{"formula": "KNbO3", "sg": "Amm2", "case": "+2% biaxial strain in the (100) plane, other dimensions held", "xc": "HSE06@PBE", "calculated smallest direct gap [eV]": 4.963}
{"formula": "wurtzite GaN", "sg": "P63mc", "xc": "HSEsol", "calculated smallest direct gap [eV]": 2.932, "observed": "band gap 3.4 eV (hexagonal)"}
{"formula": "AuAgO", "sg": "Cmme", "case": "+2.4% uniaxial strain along [100], other dimensions held", "xc": "PBE0@PBE", "calculated smallest direct gap [eV]": 2.440}
{"formula": "TiSSe", "sg": "P3m1", "case": "on the lattice of HfSSe", "xc": "HSE06", "calculated smallest direct gap [eV]": 0.947}
{"formula": "GaYN2", "sg": "P3m1", "case": "on the lattice of InGaN2", "xc": "HSE06", "calculated smallest direct gap [eV]": 2.801}
{"formula": "4H-SiC", "sg": "P63mc", "xc": "TPSS", "calculated smallest direct gap [eV]": 3.461, "observed": "SiC (cubic, F-43m): smallest direct gap 6.0 eV (300 K)"}
{"formula": "SnHfCaPbO6", "sg": "F-43m", "xc": "HSE06@PBE", "calculated smallest direct gap [eV]": 4.950}
{"formula": "TiSi2O6", "sg": "C222", "case": "-1.6% uniaxial strain along [010]", "xc": "HSEsol", "calculated smallest direct gap [eV]": 5.953}